DFT results

We ran DFT-r2SCAN on Mg4Au5In in P4/mmm and found that its modulus of rigidity is 16.3 GPa, its elastic modulus is 46.2 GPa and its universal anisotropy index A^U is 1.6.
We ran HSE06 + spin-orbit coupling on the AlAs₀.₂₅P₀.₅Sb₀.₂₅/Al₀.₁₂₅Ga₀.₈₇₅P₀.₆₂₅Sb₀.₃₇₅ interface (substrate: InP(001)) (remark: the electron barrier from the first layer into the second and hole barrier from the first layer into the second missed their lab checks) and found that its CBM of Al₀.₁₂₅Ga₀.₈₇₅P₀.₆₂₅Sb₀.₃₇₅ relative to AlAs₀.₂₅P₀.₅Sb₀.₂₅ is 0.213 eV.
When monoclinic Rb₂CuV₂O₄(PO₄)₂ in P2₁/c (at 300 K) is calculated with DFT-r2SCAN, the four-phonon scattering as a percentage of all scattering of heat-carrying phonons is 15 and the percentage of lattice thermal conductivity from wave-like tunnelling is 36.
We ran r2SCAN shifted to the HSE06 gap on Li2AgTcCl8 in C2/m and found that its refractive index at a wavelength of 589 nm is 1.79.
When tetragonal C₁₆H₂₀Fe₄MoN₄O₂₀ in I4̄2m is calculated with r2SCAN+rVV10 shifted to the HSE06 gap, the computed excess of the optical onset over the energy gap is 0.00 eV, the energy at which direct absorption first reaches 10 per micrometre is 0.46 eV, the absorption coefficient at 589 nm from direct transitions is 0.34 per μm and the ideal solar cell efficiency for a 0.5 μm thick absorber with direct absorption only is 2.6 %.
When Sb₂₄S₇₆ glass is calculated with r2SCAN with HSE06's shift, the computed Tauc gap is 2.120 eV and the refractive index (1550 nm) is 2.406.
We ran HSE06 + spin-orbit coupling on the InSb₀.₆₈₇₅P₀.₃₁₂₅/InSb interface (substrate: In₀.₈₁₂₅Ga₀.₁₈₇₅Sb(001)) and found that its CBM of InSb relative to InSb0.6875P0.3125 is 0.184 eV, its computed band gap Eg of InSb0.6875P0.3125 is 0.054 eV and its computed band gap Eg of InSb is 0.100 eV.
When a Ge-site vacancy in alpha-GeSe in Pnma (in the growth that favours it most) is calculated with r2SCAN+rVV10 with HSE06 band edges, the midgap formation energy is 0.45 eV.
We ran DFT-r2SCAN on V2PtC in R-3m and found that its Vzz(Pt) is -1.41 ×10²¹ V/m² and its ηQ(Pt) is 0.00.
When orthorhombic YPtGe₂ in Immm is calculated with HSE06 + spin-orbit coupling, the thermopower of the undoped material at room temperature assuming DOS-proportional scattering is -2 μV/K and the thermopower of the undoped material at 600 K assuming DOS-proportional scattering is 7 μV/K.
When tetragonal ScTiNi₁₄ in P4/mmm is calculated with r2SCAN + spin-orbit coupling, the magnetic anisotropy energy density is 0.46 MJ/m³, the magnetocrystalline energy is 0.043 meV per magnetic atom, the μ₀H_a is 2.5 T, the κ (magnetic hardness) is 1.64 and the theoretical maximum energy product is 42 kJ/m³.
When trigonal In₆GaSn₂ in P3̄m1 is calculated with DFT-r2SCAN, the energy above the convex hull is 125 meV atom⁻¹.
When holes in the valence band of cubic ZrV₂O₇ in Pa3̄ is calculated with r2SCAN + spin-orbit coupling (remark: The holes are so heavy that they may hop rather than move in bands, which the calculation assumes), the maximum PF/τ at room temperature is 15 ×10¹⁰ W/(m K² s).
We ran DFT-r2SCAN on HfIr2 in I41/amd and found that its Vzz(Hf) is -4.53 ×10²¹ V/m², its ηQ(Hf) is 0.07, its absolute value of the nuclear quadrupole coupling constant of hafnium is 369 MHz and its frequency of the uppermost Hf NQR line is 79.0 MHz.
When I-42d MgGeP2(001) on P-4m2 AlInP2(001) [zincblende (100)], fit 2 is calculated with r2SCAN+rVV10 (remark: not checked against measurements), the VBM of MgGeP₂ relative to AlInP₂ is 0.01 eV and the CBM of MgGeP₂ relative to AlInP₂ is -0.11 eV.
When a Si dopant on a vanadium site in triclinic BaV₈O₂₁ in P1̄ (site 2i at 0.46 0.18 0.08) is calculated with r2SCAN with HSE06 band edges (remark: further charges may be stable), the 0–0 transition energy for hole capture starting from charge state -1 is 1.55 eV.